Relaxed structures from a DFT study of Cd on Ga's site at the As core of the 30° Shockley partial in GaAs (F-43m)

They can include metastable forms and reference structures, such as a clean host or a free molecule. Learned potentials proposed many of the starting structures, and made any amorphous part.

The defect in the dipole's cell (As288CdGa287, charge -2, net moment 1 μB), relaxed in r2SCAN:
576
Lattice="21.4436 -19.6645 0.9696 20.3312 19.6645 -0.8532 0 0 16.0337" pbc="T T T"
As 12.492 9.405 -0.361
Ga 28.726 10.23 -0.283
As 17.196 6.132 -0.187
As 24.152 6.124 -0.152
Ga 19.514 6.94 -0.153
Ga 26.458 6.94 -0.204
As 19.487 9.392 -0.163
As 26.429 9.389 -0.207
Ga 14.825 10.213 -0.233
Ga 21.803 10.204 -0.156
As 14.852 12.675 -0.205
Ga 24.217 3.673 -0.099
As 21.801 12.654 -0.119
Ga 17.184 13.486 -0.13
Ga 24.111 13.47 -0.145
As 24.127 15.912 -0.072
As 17.245 15.941 -0.043
Ga 19.577 16.776 -0.013
As 13.006 -0.461 0.07
Ga 26.857 -2.856 0.235
Ga 12.988 -2.921 0.26
Ga 10.74 -6.323 0.449
As 10.768 -3.925 0.442
As 31.64 -3.581 0.394
Ga 31.621 -6.063 0.494
As 8.395 -7.006 0.602
Ga 6.09 -2.919 0.695
As 6.12 -0.497 0.833
Ga 33.997 -2.805 0.862
Ga 3.923 0.41 0.957
As 41.199 -0.425 1.113
Ga 38.92 0.411 1.169
As 4.249 2.864 1.228
As 34.158 -0.364 1.282
Ga 6.62 3.69 1.335
As 6.638 6.158 1.377
Ga 34.49 3.746 1.509
As 34.53 6.187 1.539
Ga 8.986 6.938 1.558
Ga 11.329 10.261 1.615
As 9.651 -0.645 1.66
As 11.425 2.796 1.692
As 32.189 2.995 1.677
As 13.69 6.131 1.72
Ga 29.91 6.998 1.673
As 29.895 9.434 1.695
Ga 13.73 3.667 1.791
As 27.623 6.136 1.792
Ga 16.015 6.944 1.802
As 16.001 9.403 1.784
As 22.966 9.393 1.844
Ga 18.325 10.214 1.839
Ga 25.277 10.213 1.807
As 25.273 12.661 1.839
As 18.435 2.858 1.905
As 25.381 2.858 1.91
Ga 20.744 3.673 1.917
Ga 27.678 3.681 1.851
As 20.682 6.126 1.86
Ga 22.994 6.941 1.853
As 18.339 12.67 1.877
Ga 20.66 13.489 1.897
As 23.219 -0.418 2.046
As 30.039 -0.406 1.954
Ga 11.802 0.357 2.002
Ga 25.518 0.405 2.008
As 20.709 15.944 1.981
Ga 23.03 16.779 1.964
As 16.3 -0.416 2.084
Ga 18.586 0.408 2.054
As 18.728 -16.789 2.214
Ga 21.046 -15.962 2.187
As 21.044 -3.685 2.187
Ga 16.41 -2.869 2.201
Ga 23.353 -2.869 2.19
As 21.11 -13.504 2.258
Ga 16.502 -12.67 2.314
Ga 23.434 -12.689 2.274
As 16.505 -10.221 2.334
As 23.452 -10.229 2.294
Ga 18.814 -9.406 2.291
Ga 25.776 -9.41 2.34
As 18.792 -6.954 2.271
As 25.766 -6.952 2.308
Ga 14.16 -6.159 2.337
Ga 21.102 -6.139 2.256
As 14.123 -3.709 2.281
As 28.049 -3.675 2.284
Ga 30.37 -2.818 2.32
Ga 28.092 -6.132 2.379
Ga 9.581 -2.995 2.359
Ga 32.166 0.656 2.378
As 30.45 -10.248 2.482
Ga 11.884 -9.448 2.459
As 11.872 -7.014 2.477
As 32.792 -6.927 2.534
Ga 7.244 -6.159 2.622
As 7.253 -3.72 2.675
Ga 35.135 -6.146 2.757
As 35.188 -3.689 2.845
Cd 7.532 0.429 2.839
Ga 37.545 -2.889 2.942
As 2.829 -0.422 2.982
Ga 0.552 0.413 3.038
As 37.78 -0.437 3.156
Ga 35.502 0.366 3.25
As 7.835 2.957 3.349
As 35.616 2.854 3.463
Ga 10.181 3.647 3.614
As 10.191 6.123 3.592
Ga 33.382 6.992 3.562
As 12.505 9.43 3.648
Ga 31.084 3.85 3.691
As 31.052 6.263 3.681
Ga 12.507 6.961 3.698
Ga 28.739 10.236 3.718
As 14.93 2.857 3.838
As 28.841 2.864 3.842
As 17.191 6.128 3.823
Ga 26.465 6.954 3.801
As 19.49 9.394 3.845
As 26.435 9.403 3.8
Ga 14.834 10.234 3.776
As 14.851 12.694 3.807
As 21.916 2.856 3.932
Ga 17.248 3.672 3.888
Ga 24.217 3.674 3.908
As 24.16 6.127 3.855
Ga 19.51 6.94 3.857
Ga 21.807 10.211 3.852
As 21.815 12.664 3.888
Ga 17.183 13.495 3.885
Ga 24.13 13.487 3.861
As 24.172 15.936 3.937
Ga 22.056 0.404 4.04
Ga 28.911 0.383 3.979
As 17.236 15.949 3.978
Ga 19.567 16.779 4.002
As 12.787 -0.438 4.116
As 19.764 -0.416 4.06
As 26.626 -0.419 4.056
Ga 15.082 0.408 4.054
As 22.19 -16.787 4.182
Ga 17.58 -15.965 4.236
Ga 24.532 -15.97 4.201
As 17.575 -3.688 4.209
As 24.53 -3.689 4.219
Ga 19.874 -2.868 4.179
As 17.643 -13.506 4.301
As 24.593 -13.506 4.278
Ga 19.956 -12.686 4.27
Ga 26.926 -12.685 4.348
As 19.969 -10.228 4.293
Ga 15.351 -9.408 4.348
Ga 22.286 -9.413 4.294
As 15.327 -6.961 4.333
As 22.267 -6.957 4.271
Ga 17.629 -6.139 4.274
Ga 24.586 -6.142 4.297
Ga 12.939 -2.887 4.271
Ga 26.847 -2.863 4.253
As 13.052 -10.239 4.439
As 26.951 -10.219 4.358
As 29.298 -6.929 4.409
As 10.646 -3.687 4.45
As 31.657 -3.58 4.399
Ga 29.287 -9.405 4.463
Ga 10.685 -6.145 4.464
Ga 31.628 -6.063 4.501
As 8.39 -6.987 4.602
Ga 6.151 -2.881 4.76
Ga 34.038 -2.844 4.856
As 6.297 -0.452 4.95
Ga 32.251 0.651 4.861
Ga 4.046 0.402 4.989
As 41.153 -0.422 5.14
Ga 38.868 0.412 5.208
As 4.26 2.872 5.224
As 34.372 -0.431 5.279
Ga 6.616 3.716 5.309
As 6.642 6.173 5.404
Ga 34.511 3.752 5.486
As 34.538 6.191 5.543
As 32.228 2.975 5.639
Ga 8.993 6.937 5.564
Ga 11.329 10.263 5.626
As 11.396 2.815 5.691
As 13.685 6.125 5.73
Ga 29.905 7.012 5.71
As 29.892 9.447 5.714
Ga 13.719 3.657 5.809
Ga 27.669 3.688 5.828
As 27.618 6.142 5.799
Ga 16.01 6.941 5.812
As 16.001 9.401 5.79
Ga 18.326 10.212 5.847
Ga 25.273 10.207 5.817
As 30.239 -0.349 5.948
As 18.434 2.858 5.912
As 25.374 2.858 5.918
Ga 20.743 3.672 5.925
As 20.681 6.124 5.868
Ga 22.993 6.939 5.859
As 22.963 9.39 5.852
As 18.345 12.667 5.882
As 25.266 12.652 5.852
Ga 20.666 13.49 5.902
Ga 18.581 0.406 6.038
Ga 25.48 0.405 6.045
As 20.718 15.943 5.983
Ga 23.038 16.784 5.961
As 16.292 -0.417 6.054
As 23.192 -0.421 6.071
Ga 11.573 0.38 6.102
As 18.718 -16.788 6.226
Ga 21.04 -15.962 6.195
As 21.039 -3.687 6.199
Ga 16.398 -2.869 6.198
Ga 23.348 -2.871 6.202
As 21.108 -13.503 6.266
Ga 16.508 -12.666 6.319
Ga 23.433 -12.684 6.28
As 16.507 -10.217 6.344
As 23.455 -10.225 6.302
Ga 18.815 -9.405 6.301
As 18.789 -6.953 6.282
As 25.775 -6.945 6.316
Ga 14.156 -6.15 6.336
Ga 21.099 -6.139 6.267
As 14.108 -3.701 6.273
As 28.073 -3.656 6.288
Ga 30.399 -2.782 6.319
Ga 11.878 -9.43 6.441
Ga 25.78 -9.405 6.35
As 11.861 -6.992 6.434
Ga 28.104 -6.119 6.385
As 30.453 -10.249 6.495
As 32.79 -6.925 6.547
Ga 9.529 -2.955 6.545
Ga 7.241 -6.199 6.64
As 7.242 -3.772 6.721
Ga 35.13 -6.143 6.778
As 35.174 -3.685 6.881
Ga 37.526 -2.877 6.962
As 9.557 -0.591 7.035
As 2.832 -0.415 6.96
Ga 0.562 0.419 7.024
Ga 7.36 0.389 6.979
As 37.701 -0.417 7.207
Ga 35.408 0.443 7.336
As 7.756 2.832 7.322
As 35.6 2.9 7.482
Ga 10.143 3.578 7.628
As 10.156 6.072 7.605
Ga 33.375 6.994 7.565
Ga 31.085 3.73 7.675
As 31.072 6.181 7.676
Ga 12.483 6.929 7.705
As 12.493 9.407 7.656
Ga 28.729 10.233 7.732
As 14.939 2.848 7.845
As 28.813 2.887 7.839
As 17.194 6.131 7.832
Ga 26.458 6.942 7.812
As 26.43 9.392 7.81
Ga 14.827 10.215 7.783
As 14.854 12.676 7.813
Ga 28.997 0.443 7.911
As 21.912 2.853 7.942
Ga 17.247 3.676 7.895
Ga 24.215 3.673 7.918
As 24.152 6.125 7.865
Ga 19.512 6.942 7.865
As 19.491 9.396 7.854
Ga 21.808 10.213 7.861
As 21.813 12.667 7.898
Ga 17.186 13.488 7.888
Ga 24.126 13.491 7.87
As 24.158 15.942 7.948
As 26.698 -0.408 8.03
As 17.248 15.943 7.975
Ga 19.58 16.776 8.005
As 12.886 -0.432 8.091
As 19.725 -0.416 8.072
Ga 15.148 0.396 8.054
Ga 22.022 0.401 8.057
As 22.195 -16.783 8.185
Ga 24.535 -15.962 8.195
As 17.557 -3.685 8.215
As 24.54 -3.683 8.224
Ga 19.86 -2.868 8.187
Ga 17.582 -15.96 8.25
As 17.643 -13.502 8.311
As 24.593 -13.5 8.284
Ga 19.956 -12.685 8.279
As 19.973 -10.228 8.301
Ga 22.29 -9.412 8.303
As 15.313 -6.958 8.34
As 22.274 -6.955 8.277
Ga 17.617 -6.137 8.282
Ga 24.592 -6.138 8.303
Ga 12.947 -2.887 8.279
Ga 26.859 -2.856 8.252
Ga 26.924 -12.676 8.362
As 13.033 -10.224 8.439
As 26.949 -10.214 8.373
Ga 15.34 -9.408 8.355
As 29.294 -6.93 8.42
As 31.64 -3.581 8.412
Ga 29.286 -9.405 8.472
Ga 10.728 -6.25 8.48
Ga 31.622 -6.063 8.513
As 10.714 -3.843 8.475
As 8.4 -7.004 8.618
Ga 6.131 -2.875 8.751
Ga 33.997 -2.805 8.879
As 6.202 -0.414 8.969
Ga 3.948 0.418 9.002
As 41.197 -0.425 9.136
Ga 38.918 0.412 9.189
As 4.226 2.875 9.238
As 34.155 -0.363 9.296
Ga 6.592 3.67 9.314
As 6.639 6.138 9.403
Ga 34.49 3.746 9.523
As 34.53 6.186 9.549
Ga 8.984 6.922 9.574
Ga 11.326 10.253 9.634
As 11.411 2.794 9.701
As 32.189 2.996 9.692
As 13.683 6.123 9.736
Ga 29.912 6.996 9.687
As 29.897 9.43 9.708
Ga 13.723 3.659 9.808
As 27.623 6.135 9.807
Ga 16.009 6.94 9.82
As 15.998 9.399 9.801
Ga 25.272 10.206 9.823
As 18.429 2.855 9.921
As 25.381 2.857 9.925
Ga 20.739 3.67 9.933
Ga 27.678 3.681 9.866
As 20.679 6.123 9.878
Ga 22.99 6.938 9.87
As 22.962 9.389 9.861
Ga 18.323 10.213 9.855
As 18.34 12.669 9.893
As 25.266 12.653 9.857
Ga 20.662 13.49 9.913
As 9.505 -0.61 9.96
As 30.038 -0.406 9.97
Ga 25.518 0.405 10.022
As 20.712 15.944 9.999
Ga 23.034 16.779 9.98
As 16.268 -0.417 10.102
As 23.22 -0.418 10.057
Ga 11.691 0.36 10.079
Ga 18.562 0.405 10.069
As 18.729 -16.789 10.231
Ga 21.046 -15.96 10.202
As 21.043 -3.687 10.199
Ga 16.395 -2.868 10.217
Ga 23.352 -2.869 10.204
As 21.109 -13.503 10.275
Ga 16.502 -12.67 10.328
Ga 23.432 -12.688 10.29
As 16.506 -10.221 10.346
As 23.452 -10.228 10.312
Ga 18.814 -9.407 10.305
As 18.791 -6.955 10.283
As 25.766 -6.951 10.328
Ga 21.102 -6.14 10.271
As 14.103 -3.698 10.291
As 28.05 -3.676 10.301
Ga 30.37 -2.819 10.337
Ga 25.775 -9.408 10.363
Ga 14.154 -6.149 10.353
Ga 28.092 -6.132 10.397
Ga 32.164 0.657 10.393
As 30.449 -10.26 10.503
Ga 11.88 -9.437 10.471
As 11.864 -6.999 10.491
Ga 9.548 -2.965 10.464
As 32.79 -6.933 10.552
Ga 7.24 -6.197 10.638
As 7.253 -3.764 10.703
Ga 35.132 -6.15 10.775
As 35.185 -3.692 10.861
Ga 7.521 0.39 10.932
Ga 37.541 -2.891 10.957
As 2.828 -0.422 11.004
Ga 0.547 0.416 11.061
As 37.771 -0.438 11.17
Ga 35.495 0.366 11.264
As 7.781 2.832 11.328
As 35.615 2.855 11.479
Ga 10.158 3.575 11.63
As 10.16 6.068 11.614
Ga 33.383 6.987 11.573
Ga 31.083 3.849 11.707
As 31.052 6.262 11.697
Ga 12.486 6.925 11.715
As 12.492 9.404 11.666
Ga 28.742 10.217 11.734
As 17.187 6.123 11.84
Ga 26.465 6.949 11.817
As 26.434 9.396 11.816
Ga 14.822 10.218 11.793
As 14.844 12.682 11.823
As 14.924 2.845 11.854
As 21.916 2.854 11.947
As 28.84 2.863 11.858
Ga 17.244 3.667 11.905
Ga 24.217 3.672 11.924
As 24.159 6.124 11.871
Ga 19.507 6.937 11.874
As 19.488 9.392 11.861
Ga 21.806 10.211 11.87
As 21.816 12.665 11.906
Ga 17.176 13.487 11.9
Ga 24.131 13.488 11.88
Ga 22.06 0.403 12.05
Ga 28.91 0.383 11.995
As 17.229 15.943 11.993
As 24.174 15.942 11.958
Ga 19.559 16.774 12.015
As 19.77 -0.418 12.062
As 26.625 -0.419 12.071
Ga 15.066 0.396 12.089
As 22.186 -16.785 12.201
Ga 24.524 -15.964 12.218
As 17.577 -3.692 12.217
As 24.528 -3.687 12.234
Ga 19.875 -2.87 12.192
As 12.76 -0.444 12.171
Ga 17.579 -15.965 12.252
As 17.641 -13.506 12.317
As 24.588 -13.504 12.297
Ga 19.953 -12.686 12.286
As 19.967 -10.228 12.309
Ga 22.284 -9.413 12.311
As 15.33 -6.965 12.341
As 22.266 -6.957 12.286
Ga 17.632 -6.143 12.287
Ga 24.584 -6.139 12.314
Ga 12.941 -2.892 12.299
Ga 26.846 -2.863 12.268
Ga 26.925 -12.695 12.367
As 13.054 -10.246 12.443
As 26.951 -10.227 12.377
Ga 15.352 -9.411 12.36
As 29.296 -6.934 12.427
As 31.655 -3.582 12.417
Ga 29.285 -9.411 12.48
Ga 10.69 -6.168 12.498
Ga 31.626 -6.066 12.518
As 10.654 -3.713 12.504
As 8.395 -7.01 12.618
Ga 6.166 -2.909 12.75
Ga 34.035 -2.845 12.873
As 6.344 -0.447 12.902
Ga 32.249 0.651 12.877
Ga 4.047 0.404 12.999
As 41.134 -0.425 13.148
Ga 38.853 0.414 13.221
As 4.246 2.867 13.245
As 34.369 -0.431 13.295
Ga 6.605 3.667 13.331
As 6.644 6.135 13.41
Ga 34.511 3.751 13.502
As 34.537 6.19 13.558
Ga 8.987 6.921 13.584
Ga 11.325 10.254 13.642
As 11.383 2.776 13.726
As 32.226 2.975 13.656
As 13.674 6.108 13.749
Ga 29.904 7.006 13.729
As 29.893 9.438 13.734
Ga 13.715 3.639 13.824
Ga 27.669 3.685 13.845
As 27.618 6.139 13.816
Ga 16.002 6.931 13.828
As 15.994 9.392 13.807
Ga 25.271 10.198 13.832
As 18.439 2.856 13.926
As 25.374 2.857 13.935
Ga 20.746 3.671 13.94
As 20.682 6.123 13.883
Ga 22.993 6.936 13.874
As 22.961 9.386 13.869
Ga 18.321 10.205 13.862
As 25.26 12.642 13.87
As 18.338 12.661 13.897
Ga 20.659 13.484 13.917
As 30.237 -0.349 13.964
Ga 18.61 0.406 14.045
As 20.707 15.938 13.996
Ga 23.024 16.778 13.979
As 16.332 -0.426 14.053
As 23.193 -0.42 14.085
Ga 25.481 0.404 14.061
As 18.715 -16.787 14.243
Ga 21.038 -15.96 14.216
As 21.04 -3.687 14.213
Ga 16.416 -2.877 14.213
Ga 23.348 -2.87 14.217
Ga 11.632 0.357 14.225
As 21.104 -13.502 14.284
Ga 16.507 -12.667 14.335
Ga 23.429 -12.685 14.301
As 23.452 -10.225 14.319
Ga 18.815 -9.406 14.318
As 18.79 -6.954 14.297
As 25.773 -6.943 14.331
Ga 21.1 -6.14 14.283
As 14.129 -3.719 14.281
As 28.072 -3.656 14.304
Ga 30.397 -2.782 14.335
As 16.507 -10.219 14.359
Ga 25.777 -9.403 14.365
As 11.881 -7.033 14.444
Ga 14.168 -6.167 14.35
Ga 28.102 -6.118 14.401
As 30.449 -10.261 14.511
Ga 11.886 -9.462 14.453
As 32.787 -6.932 14.563
Ga 7.239 -6.226 14.645
Ga 9.539 -3.037 14.604
As 7.236 -3.8 14.724
Ga 35.127 -6.148 14.794
As 35.171 -3.689 14.897
Ga 37.523 -2.879 14.978
As 2.811 -0.421 14.954
Ga 0.544 0.419 15.021
Ga 7.337 0.387 14.997
As 9.539 -0.646 15.199
As 37.696 -0.419 15.223
Ga 35.405 0.444 15.353
As 7.759 2.821 15.355
As 35.598 2.901 15.5
As 10.153 6.069 15.627
Ga 33.377 6.986 15.584
Ga 10.15 3.576 15.661
Ga 31.084 3.729 15.694
As 31.072 6.179 15.696
Ga 12.482 6.926 15.725
Ga 28.995 0.442 15.929
As 14.949 2.852 15.861
As 28.812 2.886 15.857
Ga 17.258 3.68 15.91
As 26.696 -0.408 16.048
As 21.914 2.853 15.959
As 19.738 -0.416 16.087
Ga 15.237 0.411 16.052
Ga 22.032 0.401 16.074
As 22.194 -16.785 16.204
Ga 24.538 -15.969 16.232
As 17.568 -3.689 16.233
As 24.538 -3.682 16.241
Ga 19.868 -2.868 16.204
Ga 17.58 -15.959 16.268
As 17.641 -13.501 16.329
As 24.591 -13.505 16.3
Ga 19.954 -12.685 16.298
As 19.971 -10.227 16.319
Ga 22.288 -9.411 16.32
As 22.272 -6.954 16.295
Ga 17.624 -6.142 16.3
Ga 24.591 -6.137 16.32
Ga 26.923 -12.684 16.369
As 26.949 -10.219 16.38
Ga 15.343 -9.415 16.373
As 15.32 -6.966 16.358
As 29.293 -6.93 16.434
As 13.037 -10.235 16.46
Ga 29.284 -9.405 16.485
